Calculated properties

formula & space group & theory & remark & ω_max(Γ) [cm-1] \\
\hline
trigonal Sn2Pb3MgSe6 & P3m1 & DFT-PBEsol & without LO-TO splitting & 229 \\
tetragonal In4NiPd & P4/mmm & DFT-HSE06 & without LO-TO splitting & 181 \\
monoclinic CCl3F3Si & C2/m & PET-MAD-S 1.6+D3(BJ) (machine-learned potential) & without LO-TO splitting & 1129 \\
orthorhombic NiTiLa & Pnma & DFT-PBEsol & without LO-TO splitting & 243 \\